Calculations on CsPbO$_6$I (P312, No. 149) with PBEsol+D3 yield an enthalpy of formation of -0.87 eV atom⁻¹.
With LDA, we obtain for ScV$_3$O$_6$ (R3, No. 146) (remark: doubtful: it includes the strain energy of another functional's geometry) an enthalpy of formation of -2.87 eV atom⁻¹.
With PBEsol, we obtain for V$_3$MoSi$_2$ (Cmmm, No. 65) an enthalpy of formation of -0.38 eV atom⁻¹.
With revTPSS, we obtain for MgPbHgSnTe$_4$ (P2/m, No. 10) (remark: doubtful: it includes the strain energy of another functional's geometry) an enthalpy of formation of -0.37 eV atom⁻¹.
Calculations on YZrF$_6$ (Fm$\bar{3}$m, No. 225) with r²SCAN yield an enthalpy of formation of -3.93 eV atom⁻¹.
With PBEsol, we obtain for NaAgO2 (C2/m) an enthalpy of formation of -0.75 eV atom⁻¹.
Calculations on Y$_2$NbVO$_8$ (I$\bar{4}$, No. 82) with HSE06 yield an enthalpy of formation of -3.26 eV atom⁻¹.
Calculations on YTiAl$_4$ (F$\bar{4}$3m, No. 216) with HSE06 yield an enthalpy of formation of -0.43 eV atom⁻¹.